Q: What does transition-state theory on r2SCAN+rVV10 give for one H2 molecule in a-CaMgSi2O6 (at one cell's bottleneck, in a ring of 4 Ca, 1 Mg, 1 Si and 6 O atoms, centred 1.93 Å from the nearest atom of the undisturbed glass, closest contact H to O 2.01 Å) (remark: not checked against measurements; a learned potential made the glass; uncertain by an order of magnitude or more; a real film may be far more permeable)?
A: The log10 of that cell's dilute-gas permeability in mol/(m s Pa) at 25 °C is -29.4, the log10 of that cell's dilute-gas permeability in mol/(m s Pa) at 200 °C is -23.6, the log10 of that cell's dilute-gas permeability in mol/(m s Pa) at 400 °C is -20.7 and the log10 of that cell's dilute-gas permeability in mol/(m s Pa) at 900 °C is -17.6.

Q: What does transition-state theory on r2SCAN+rVV10 give for one Ar atom in amorphous WO3 (remark: not checked against measurements; a learned potential made the glass; its cells are open ones, with large voids; may hold only below about 10^5 Pa; uncertain by an order of magnitude or more; a real film may be far more permeable; in some cells one of the path's saddles is unconfirmed, so the barrier may be too low, or a lower path may be missing, or the top is approximate, as no saddle converged)?
A: The common logarithm of the infinite-dilution permeability in mol m⁻¹ s⁻¹ Pa⁻¹ at T = 25 °C (median of 3 supercells) is -11.6.

Q: What does transition-state theory on r2SCAN+rVV10 give for one triplet O2 molecule in amorphous GeS2 (at one cell's bottleneck, centred 2.42 Å from the nearest atom of the undisturbed glass, closest contact O to S 2.88 Å) (remark: not checked against measurements; a learned potential made the glass; the search can miss sites where the gas takes an electron or reacts; one of the path's saddles is unconfirmed, so the barrier may be too low; uncertain by an order of magnitude or more; a real film may be far more permeable)?
A: The log10 of that cell's dilute-gas permeability in mol/(m s Pa) at 25 °C is -22.2, the log10 of that cell's dilute-gas permeability in mol/(m s Pa) at 200 °C is -19.5 and the log10 of that cell's dilute-gas permeability in mol/(m s Pa) at 400 °C is -18.1.

Task: estimate the transition-state theory on r2SCAN+rVV10 result for one H2 molecule in a-In2O3 (at one cell's bottleneck, in a ring of 3 In and 3 O atoms, centred 1.81 Å from the nearest atom of the undisturbed glass, closest contact H to O 1.71 Å) (remark: not checked against measurements; a learned potential made the glass; for the intact gas, which may also react with the glass; the barrier is only a lower bound for its path; uncertain by an order of magnitude or more; a real film may be far more permeable).
Answer: log10 of that cell's dilute-gas permeability in mol/(m s Pa) at 25 °C -57.0, log10 of that cell's dilute-gas permeability in mol/(m s Pa) at 200 °C -41.1 and log10 of that cell's dilute-gas permeability in mol/(m s Pa) at 400 °C -33.0